DFT results

ordered In0.5Ga0.5At3 (#5) by PET-MAD-S 1.6+D3(BJ) (machine-learned potential) (remark: without LO-TO splitting) → highest zone-center phonon 162 cm-1
BeCN2 (I-4m2), -1% uniaxial strain along [001] by DFT (PBEsol) (remark: without LO-TO splitting) → highest zone-center phonon 2165 cm-1
NaAlGeO4 (#82), with the lattice vectors of NaGaGeO4 by DFT (PBEsol) (remark: without LO-TO splitting) → highest zone-center phonon 856 cm-1
Zr4CdAg (#123) by DFT (PBEsol) (remark: without LO-TO splitting) → highest zone-center phonon 188 cm-1
BaTeF6 (Fm-3m) by r2SCAN meta-GGA (remark: without LO-TO splitting) → highest zone-center phonon 552 cm-1
Ti2Ru3Al (#123), +1.2% biaxial strain parallel to (001) by DFT (PBEsol) (remark: without LO-TO splitting) → highest zone-center phonon 372 cm-1
BeZn2S3 (Imm2), at 3 GPa by DFT-LDA (remark: without LO-TO splitting) → highest zone-center phonon 586 cm-1
NbRh3 (#221), -1% biaxial strain parallel to (111) by PET-OMat-S (machine-learned potential) (remark: without LO-TO splitting) → highest zone-center phonon 223 cm-1